Crystal  Symmetry  Functional  Result
tetragonal AmGdO8V2  I-4m2  r2SCAN  nearest neighbours (V–O) 1.71 Å; nearest neighbours (Gd–O) 2.36 Å; nearest neighbours (Am–O) 2.37 Å
SrYPt2As2  P63/mmc  r2SCAN  elastic constant (C11) 193 GPa; elastic constant (C12) 119 GPa; elastic constant (C13) 49.9 GPa; elastic constant (C33) 112 GPa; elastic constant (C44) 33.5 GPa
monoclinic NiRh2Se4  C2/m  r2SCAN  electrons per atom (filled shells, Ni 3d) 8.6; band centre from the Fermi level (filled shells, Ni 3d) -2.54 eV; electrons per atom (filled shells, Rh 4d) 8.0; band centre from the Fermi level (filled shells, Rh 4d) -2.80 eV; electrons per atom (filled shells, Se 4p) 4.4; band centre from the Fermi level (filled shells, Se 4p) -3.96 eV
RhInGe  P-62m  r2SCAN  energy of formation -0.30 eV per atom
CuIn2PS2  I-4m2  r2SCAN  quadrupole coupling size (S) 10.1 MHz; highest NQR line (S) 5.78 MHz
Li4SmDy3S8  R-3m  r2SCAN  energy of formation -2.11 eV per atom
tetragonal AuNdSb2  P4/nmm  r2SCAN+rVV10  resistivity times mean free path along worst axis 56.0 ×10⁻¹⁶ Ω m²
trigonal Am2CaO9Ra3  P-3m1  r2SCAN shifted to the HSE06 gap  onset of direct absorption at 1 per μm 3.12 eV; calculated onset above band gap 0.14 eV; onset of direct absorption at 10 per μm 3.99 eV; direct absorption at 589 nm 0.00 per μm; efficiency of an ideal solar cell 0.5 μm thick by direct absorption 2.2 %
VCr2Ga  P42/mmc  r2SCAN  nearest neighbours (V–V) 2.34 Å; nearest neighbours (Cr–Cr) 2.40 Å; nearest neighbours (Cr–Ga) 2.63 Å
rhombohedral Ag5Ba2Mg12  R-3m  r2SCAN  unscreened plasma energy of free electrons 3.43 eV; least unscreened plasma energy over polarisations 3.11 eV; lowest plasmon 8.92 eV; plasmonic quality −ε1/ε2 at 633 nm 0.81; sunlight absorbed by an opaque piece 26 %; daylight through a 10 nm film 28 %
RhPdAl  I4mm  r2SCAN  energy of formation -0.72 eV per atom
NiPt  Cm  r2SCAN  bulk modulus 218 GPa
tetragonal CoCuTi4  P4/mmm  r2SCAN  nearest neighbours (Ti–Co) 2.58 Å; nearest neighbours (Ti–Cu) 2.70 Å
monoclinic Mn2O8Ti3  C2/m  r2SCAN+U  mean electron mass 2.30 electron masses
Ag2ZnFeF7  Imma  r2SCAN+U  energy of formation -2.11 eV per atom
monoclinic AgCa4Ir  C2/c  r2SCAN  nearest neighbours (Ca–Ir) 2.90 Å; nearest neighbours (Ca–Ag) 3.13 Å
orthorhombic CmCr2B6  Immm  r2SCAN  reflectance (450 nm) 45 %; reflectance (550 nm) 47 %; reflectance (633 nm) 50 %; reflectance (650 nm) 51 %
ScHf3Zn4  Pmmm  r2SCAN  mean Bader basin volume (Sc) 11.8 Å³; mean Bader basin volume (Hf) 17.0 Å³; mean Bader basin volume (Zn) 19.9 Å³
tetragonal CoFePtRh  I-4m2  r2SCAN  field gradient Vzz (Fe) -1.32 ×10²¹ V/m²; field gradient's asymmetry (Fe) 0.00; field gradient Vzz (Co) 4.77 ×10²¹ V/m²; field gradient's asymmetry (Co) 0.00; quadrupole coupling size (Co) 48.5 MHz; highest NQR line (Co) 10.4 MHz
triclinic GeRbS5Ta  P-1  r2SCAN+rVV10  electrons per atom (filled shells, S 3p) 4.6; band centre from the valence band top (filled shells, S 3p) -2.04 eV
monoclinic Cl6RuTl  C2/c  r2SCAN+rVV10  energy above hull 22 meV/atom; cohesive energy 3.00 eV/atom; density 4.18 g/cm³; formation energy with spin-orbit coupling -0.863 eV/atom
K2Mn2C12O12·2H2O  P21/c  r2SCAN+rVV10  mean Bader charge (K) 0.89 e; mean Bader charge (Mn) 1.61 e; mean Bader charge (H) 0.62 e; mean Bader charge (C) 0.87 e; mean Bader charge (O) -1.28 e
orthorhombic B7RuY3  Cmcm  r2SCAN  electrons per atom (filled shells, Y 4d) 2.0; band centre from the Fermi level (filled shells, Y 4d) -3.34 eV; electrons per atom (filled shells, Ru 4d) 7.0; band centre from the Fermi level (filled shells, Ru 4d) -3.56 eV; electrons per atom (filled shells, B 2p) 2.4; band centre from the Fermi level (filled shells, B 2p) -4.07 eV
monoclinic BrO4TcY  C2/m  HSE06  sizes of the largest moments within atomic spheres (Tc) 0.42 μB
MgRhCu  Imma  r2SCAN  states at the Fermi level per eV per atom of its element (Rh 4d) 1.23; states at the Fermi level per eV per atom of its element (Cu 3d) 0.25
cubic CeCl6Cs2Rb  Fm-3m  r2SCAN+U  calculated band gap 2.17 eV
triclinic C8H9NO4S  P-1  r2SCAN+rVV10  nearest neighbours (O–S) 1.44 Å
La2Ag4Al5  Fmmm  r2SCAN  interband ε2 (3 eV) 12; interband ε2 (5 eV) 6.2
cubic In4LaY  F-43m  r2SCAN  absorption of a small sphere in water (400 to 700 nm) 12 μm²/μm³; absorption of a small sphere in water (700 to 1350 nm) 3.6 μm²/μm³
tetragonal Cu3MoPt12  P4/mmm  r2SCAN  states at Fermi level with spin-orbit coupling 0.82 per eV per atom
orthorhombic Al4AuIrY2  Amm2  r2SCAN  states at the Fermi level per eV per atom of its element (Y 4d) 0.56; states at the Fermi level per eV per atom of its element (Ir 5d) 0.31; states at the Fermi level per eV per atom of its element (Au 5d) 0.055; states at the Fermi level per eV per atom of its element (Al 3p) 0.24
monoclinic Ca2Cl8MgSn  P2/m  r2SCAN+rVV10  distance to the next valence band 1.40 eV